Relaxed structures from a DFT study of N on O's site next to Zn on Cu's site in Cu2O (Pn-3m)

They can include metastable forms and reference structures, such as a clean host or a free molecule. Learned potentials proposed many of the starting structures, and made any amorphous part.

A periodic cell (Cu79NO39Zn), relaxed in HSE06:
120
Lattice="-8.5633 4.2816 8.5633 8.5633 -8.5633 4.2816 8.5633 4.2816 8.5633" pbc="T T T"
Cu 1.065 -1.081 1.051
O 2.134 -2.126 2.148
Cu 3.231 -1.082 3.218
Zn 1.108 1.107 3.18
O 4.286 -4.289 4.288
O 0.034 0.033 4.254
O 4.293 -0.015 4.296
Cu 7.481 -7.499 5.332
Cu 5.36 -5.359 5.356
Cu 3.212 -3.22 5.357
Cu 7.501 -3.215 5.351
Cu 1.074 -1.072 5.352
Cu 5.361 -1.087 5.365
Cu -1.071 1.071 5.355
Cu 3.23 1.063 5.364
O 6.435 -6.43 6.428
O 6.432 -2.156 6.433
O 2.135 -2.149 6.423
O -2.146 2.132 6.427
O 2.133 2.132 6.409
O 6.411 2.13 6.409
Cu 7.481 -5.335 7.499
Cu 1.067 -3.218 7.497
Cu 5.354 -3.219 7.5
Cu 9.635 -3.212 7.495
Cu -1.068 -1.065 7.49
Cu 3.207 -1.079 7.494
Cu 7.5 -1.078 7.499
Cu -3.219 1.068 7.502
Cu 1.067 1.069 7.491
Cu 5.346 1.064 7.486
Cu -5.351 3.213 7.492
Cu -1.077 3.209 7.496
Cu 3.205 3.205 7.481
Cu 7.479 3.198 7.482
O 4.279 -4.286 8.568
O 8.551 -4.275 8.577
O -0.002 0.004 8.563
O 4.277 -0.002 8.559
O 8.565 0 8.567
O -4.277 4.277 8.559
O 4.275 4.276 8.554
O 8.549 4.267 8.552
Cu 5.347 -5.356 9.642
Cu 9.628 -5.334 9.647
Cu 3.208 -3.211 9.634
Cu 7.482 -3.205 9.646
Cu 11.779 -3.205 9.63
Cu 1.07 -1.07 9.631
Cu 5.345 -1.066 9.637
Cu 9.636 -1.073 9.634
Cu -1.075 1.073 9.636
Cu 3.21 1.069 9.632
Cu 7.493 1.072 9.631
Cu -3.212 3.213 9.634
Cu 1.069 3.214 9.631
Cu 5.348 3.211 9.625
O 2.139 -2.138 10.699
O 6.416 -2.13 10.712
O 10.706 -2.142 10.706
O -2.147 2.141 10.707
O 2.142 2.146 10.698
O 6.427 2.151 10.699
Cu 1.067 -3.212 11.772
Cu 5.349 -3.207 11.778
Cu 9.633 -3.21 11.774
Cu 13.912 -3.214 11.77
Cu -1.067 -1.067 11.771
Cu 3.215 -1.064 11.77
Cu 7.491 -1.064 11.781
Cu 11.777 -1.075 11.778
Cu -3.211 1.066 11.779
Cu 1.073 1.074 11.769
Cu 5.357 1.08 11.766
Cu 9.636 1.074 11.777
Cu -1.072 3.211 11.774
Cu 3.212 3.212 11.774
Cu 7.497 3.218 11.77
Cu -3.209 5.35 11.775
Cu 1.073 5.349 11.773
Cu 5.354 5.352 11.776
O 8.561 -4.282 12.841
O 0 0.006 12.833
O 4.293 0.014 12.833
O 8.57 0.004 12.847
O 0.004 4.278 12.843
O 4.282 4.285 12.844
Cu 3.212 -3.193 13.916
Cu 7.494 -3.21 13.914
Cu 11.774 -3.216 13.911
Cu 1.09 -1.067 13.912
Cu 5.355 -1.065 13.91
Cu 9.638 -1.071 13.917
Cu 3.216 1.075 13.911
Cu 7.497 1.073 13.913
Cu 1.075 3.212 13.916
Cu 5.353 3.215 13.911
Cu -1.074 5.345 13.906
Cu 3.21 5.353 13.918
N 2.161 -2.119 14.968
O 6.426 -2.14 14.983
O 10.708 -2.144 14.985
O 2.144 2.146 14.988
O 6.431 2.151 14.977
O 2.139 6.423 14.989
Cu 3.215 -1.063 16.037
Cu 5.358 1.08 16.049
Cu 7.493 -1.074 16.055
Cu 11.775 -1.074 16.058
Cu 3.208 3.215 16.061
Cu 1.071 5.35 16.057
O 4.292 0.015 17.125
O 8.559 -0.004 17.129
O 4.274 4.283 17.138
Cu 5.351 -1.068 18.186
Cu 9.631 -1.07 18.201
Cu 7.493 1.069 18.201
Cu 5.349 3.212 18.203
Cu 3.205 5.36 18.205
O 6.422 2.141 19.27

A periodic cell (Cu79NO39Zn), relaxed in DD-r2SCAN (12.1% exact exchange):
120
Lattice="-8.4975 4.2487 8.4975 8.4975 -8.4975 4.2487 8.4975 4.2487 8.4975" pbc="T T T"
Cu 1.055 -1.074 1.038
O 2.119 -2.104 2.131
Cu 3.211 -1.075 3.196
Zn 1.101 1.101 3.154
O 0.033 0.033 4.223
O 4.254 -4.256 4.256
O 4.266 -0.014 4.264
Cu 7.42 -7.443 5.287
Cu 5.321 -5.318 5.316
Cu 3.188 -3.195 5.316
Cu 7.445 -3.19 5.31
Cu 1.063 -1.064 5.311
Cu 5.323 -1.079 5.325
Cu -1.064 1.06 5.314
Cu 3.209 1.053 5.325
O 6.388 -6.38 6.378
O 2.118 -2.132 6.371
O 6.384 -2.141 6.386
O -2.131 2.114 6.378
O 2.116 2.115 6.357
O 6.361 2.112 6.358
Cu 7.42 -5.289 7.443
Cu 1.059 -3.192 7.439
Cu 5.313 -3.195 7.444
Cu 9.56 -3.181 7.439
Cu -1.059 -1.055 7.432
Cu 3.182 -1.071 7.435
Cu 7.443 -1.07 7.442
Cu -3.195 1.06 7.445
Cu 1.057 1.062 7.432
Cu 5.304 1.055 7.427
Cu -5.311 3.189 7.434
Cu -1.07 3.184 7.436
Cu 3.179 3.18 7.421
Cu 7.42 3.173 7.421
O 4.245 -4.252 8.504
O 8.485 -4.237 8.51
O -0.003 0.006 8.498
O 4.242 -0.002 8.491
O 8.498 0.002 8.501
O -4.244 4.244 8.491
O 4.241 4.242 8.485
O 8.482 4.235 8.482
Cu 5.307 3.188 9.55
Cu 5.305 -5.315 9.568
Cu 9.551 -5.289 9.575
Cu 3.182 -3.185 9.56
Cu 7.424 -3.177 9.572
Cu 11.689 -3.178 9.556
Cu 1.061 -1.06 9.557
Cu 5.303 -1.056 9.563
Cu 9.561 -1.062 9.561
Cu -1.067 1.066 9.562
Cu 3.185 1.063 9.556
Cu 7.435 1.067 9.557
Cu -3.187 3.189 9.56
Cu 1.061 3.19 9.555
O 2.122 -2.12 10.617
O 6.367 -2.11 10.63
O 10.622 -2.123 10.624
O -2.131 2.126 10.626
O 2.127 2.132 10.614
O 6.379 2.139 10.616
Cu 1.055 -3.188 11.675
Cu 5.308 -3.181 11.687
Cu 9.558 -3.185 11.683
Cu 13.804 -3.189 11.679
Cu -1.059 -1.058 11.679
Cu 3.192 -1.052 11.675
Cu 7.434 -1.053 11.691
Cu 11.687 -1.066 11.689
Cu -3.186 1.059 11.69
Cu 1.066 1.068 11.676
Cu 5.317 1.075 11.674
Cu 9.564 1.069 11.686
Cu -1.063 3.188 11.683
Cu 3.188 3.19 11.682
Cu 7.44 3.196 11.682
Cu -3.177 5.308 11.687
Cu 1.067 5.309 11.681
Cu 5.314 5.313 11.685
O 8.494 -4.249 12.741
O 0.001 0.008 12.732
O 4.261 0.015 12.732
O 8.508 0.005 12.747
O 0.007 4.245 12.743
O 4.249 4.255 12.745
Cu 3.191 -3.165 13.805
Cu 7.437 -3.184 13.805
Cu 11.683 -3.191 13.802
Cu 1.085 -1.054 13.801
Cu 5.318 -1.053 13.799
Cu 9.566 -1.062 13.809
Cu 3.195 1.072 13.802
Cu 7.442 1.066 13.804
Cu 1.069 3.189 13.809
Cu 5.313 3.192 13.803
Cu -1.065 5.304 13.797
Cu 3.185 5.313 13.81
N 2.15 -2.096 14.849
O 6.377 -2.122 14.865
O 10.628 -2.127 14.869
O 2.129 2.13 14.872
O 6.383 2.136 14.86
O 2.122 6.375 14.873
Cu 7.436 -1.064 15.93
Cu 11.685 -1.065 15.935
Cu 3.195 -1.049 15.912
Cu 5.319 1.074 15.925
Cu 3.183 3.192 15.938
Cu 1.062 5.31 15.933
O 4.261 0.02 16.994
O 8.493 -0.003 16.997
O 4.24 4.252 17.009
Cu 5.311 -1.059 18.045
Cu 9.556 -1.061 18.06
Cu 7.435 1.063 18.06
Cu 5.307 3.189 18.065
Cu 3.18 5.323 18.066
O 6.372 2.125 19.122

A periodic cell (Cu79NO39Zn), relaxed in r2SCAN:
120
Lattice="-8.4939 4.2469 8.4939 8.4939 -8.4939 4.2469 8.4939 4.2469 8.4939" pbc="T T T"
Cu 1.051 -1.077 1.035
O 2.118 -2.1 2.131
Cu 3.212 -1.077 3.198
Zn 1.102 1.102 3.152
O 0.03 0.031 4.225
O 4.254 -4.257 4.255
O 4.268 -0.013 4.262
Cu 7.412 -7.443 5.283
Cu 5.32 -5.318 5.314
Cu 3.188 -3.195 5.312
Cu 7.443 -3.191 5.308
Cu 1.06 -1.064 5.309
Cu 5.322 -1.08 5.323
Cu 3.21 1.048 5.327
Cu -1.065 1.057 5.314
O 6.387 -6.378 6.377
O 2.118 -2.133 6.367
O 6.382 -2.142 6.384
O -2.131 2.113 6.376
O 2.113 2.112 6.352
O 6.357 2.109 6.354
Cu 7.413 -5.284 7.443
Cu 1.059 -3.191 7.434
Cu 5.312 -3.196 7.442
Cu 9.554 -3.172 7.439
Cu -1.06 -1.054 7.427
Cu 3.179 -1.071 7.43
Cu 7.441 -1.071 7.439
Cu -3.195 1.06 7.444
Cu 1.054 1.061 7.428
Cu 5.299 1.053 7.422
Cu -5.31 3.188 7.432
Cu -1.07 3.182 7.433
Cu 3.175 3.176 7.416
Cu 7.415 3.17 7.418
O 4.242 -4.25 8.502
O 8.482 -4.231 8.506
O -0.006 0.006 8.495
O 4.239 -0.003 8.487
O 8.494 0.002 8.497
O -4.243 4.243 8.49
O 4.237 4.238 8.48
O 8.478 4.234 8.475
Cu 5.305 3.187 9.545
Cu 5.302 -5.313 9.564
Cu 9.543 -5.284 9.575
Cu 3.179 -3.182 9.556
Cu 7.419 -3.175 9.57
Cu 11.683 -3.176 9.553
Cu 1.059 -1.06 9.552
Cu 5.298 -1.056 9.56
Cu 9.557 -1.061 9.556
Cu -1.069 1.066 9.559
Cu 3.183 1.061 9.553
Cu 7.433 1.069 9.553
Cu -3.186 3.188 9.557
Cu 1.06 3.189 9.551
O 2.12 -2.117 10.613
O 6.362 -2.108 10.627
O 10.617 -2.122 10.62
O -2.13 2.126 10.624
O 2.127 2.132 10.61
O 6.377 2.14 10.612
Cu 1.05 -3.189 11.663
Cu 5.305 -3.18 11.683
Cu 9.553 -3.185 11.677
Cu 13.797 -3.19 11.674
Cu -1.059 -1.059 11.673
Cu 7.431 -1.053 11.687
Cu 11.682 -1.067 11.685
Cu 3.194 -1.047 11.662
Cu -3.185 1.058 11.686
Cu 1.065 1.068 11.67
Cu 5.316 1.075 11.668
Cu 9.561 1.068 11.681
Cu -1.062 3.188 11.679
Cu 3.187 3.189 11.679
Cu 7.436 3.195 11.679
Cu -3.166 5.302 11.685
Cu 1.068 5.307 11.676
Cu 5.312 5.311 11.682
O 8.49 -4.248 12.735
O 0.002 0.007 12.726
O 4.26 0.015 12.726
O 8.506 0.003 12.741
O 0.009 4.244 12.738
O 4.247 4.254 12.741
Cu 3.189 -3.161 13.8
Cu 7.435 -3.182 13.8
Cu 11.679 -3.192 13.795
Cu 1.087 -1.054 13.795
Cu 9.565 -1.062 13.803
Cu 5.324 -1.049 13.789
Cu 3.199 1.078 13.792
Cu 7.44 1.064 13.798
Cu 1.072 3.189 13.804
Cu 5.311 3.19 13.797
Cu -1.065 5.301 13.79
Cu 3.183 5.311 13.806
N 2.154 -2.089 14.838
O 6.374 -2.12 14.858
O 10.626 -2.127 14.862
O 2.131 2.128 14.865
O 6.38 2.132 14.853
O 2.12 6.373 14.867
Cu 7.435 -1.064 15.922
Cu 11.681 -1.065 15.929
Cu 3.193 -1.047 15.903
Cu 5.317 1.073 15.919
Cu 3.182 3.192 15.932
Cu 1.061 5.309 15.928
O 4.258 0.019 16.987
O 8.489 -0.002 16.989
O 4.237 4.251 17.004
Cu 5.308 -1.059 18.038
Cu 9.553 -1.059 18.053
Cu 7.432 1.062 18.053
Cu 5.303 3.188 18.059
Cu 3.178 5.323 18.06
O 6.368 2.123 19.114
